{"compound": "CsSnF₂Br", "space_group": "Cm, monoclinic", "system": "uniaxial [010] strain of -0.75%", "method": "DFT (LDA)", "calculated electronic band gap [eV]": 2.84}
{"compound": "AsF₃", "space_group": "Ama2, orthorhombic", "method": "HSE06+D3", "calculated electronic band gap [eV]": 6.85}
{"compound": "Ir₂CuAl₄", "space_group": "R3̄m, rhombohedral", "system": "under +2.25% shear between [11̄00] and [112̄0]", "method": "vdW-DF3-opt2", "calculated electronic band gap [eV]": 0.00}
{"compound": "NbRhGe", "space_group": "F4̄3m, cubic", "method": "RS-DDH", "calculated electronic band gap [eV]": 0.93}
{"compound": "PdNiIn", "space_group": "P4/nmm", "method": "DFT (PBEsol)", "calculated electronic band gap [eV]": 0.00}
{"compound": "Mg₂MnI₆", "space_group": "C2/m, monoclinic", "system": "fixed Mg₂CaI₆ cell", "method": "DFT (LDA)", "calculated electronic band gap [eV]": 1.53}
{"compound": "VFe₄AlSi₂", "space_group": "R3̄m, rhombohedral", "method": "hybrid DFT (HSE06)", "calculated electronic band gap [eV]": 1.45}
{"compound": "Sc₂Ga₂InN₅", "space_group": "Immm, orthorhombic", "method": "r2SCAN+D3(BJ)", "calculated electronic band gap [eV]": 1.71}